| crystal | symmetry | system | theory | remark | result |
|---|---|---|---|---|---|
| BeCd5Te6 | R3 | - | PBEsol | - | lowest optical phonon at the zone centre (negative if imaginary) 30.13 cm⁻¹ |
| Au$_2$CdSiS$_3$Te | #8 | - | PBEsol | doubtful: it relaxed to a cell whose proportions differ from the given one's by over 8% | lowest optical phonon at the zone centre (negative if imaginary) 28.77 cm⁻¹ |
| AsCl2Br | P1 | - | r²SCAN+D3(BJ) | - | lowest optical phonon at the zone centre (negative if imaginary) 45.29 cm⁻¹ |
| D022 Pd$_3$In | - | pressurized to 5 GPa | PBEsol | - | lowest optical phonon at the zone centre (negative if imaginary) 148.0 cm⁻¹ |
| Lu$_2$BiSbO$_6$ | #146 | under biaxial strain of +1% in the (0001) plane | r2SCAN | doubtful | lowest optical phonon at the zone centre (negative if imaginary) 37.41 cm⁻¹; mean electronic relative permittivity 3.983; long-wavelength refractive index (mean over directions) 1.996; birefringence (extraordinary less ordinary index) -0.060 |
| orthorhombic copper germanium selenide | - | +1% biaxial (001) strain at constant perpendicular cell length | PBEsol | - | lowest optical phonon at the zone centre (negative if imaginary) 53.70 cm⁻¹ |
| Ge$_8$SiC | #44 | under biaxial strain of -1.2% in the (001) plane | PBEsol | - | lowest optical phonon at the zone centre (negative if imaginary) 57.30 cm⁻¹ |
| InGa3As3N | Pm | +3.6% uniaxial strain along [001] | r2SCAN | - | lowest optical phonon at the zone centre (negative if imaginary) 59.15 cm⁻¹ |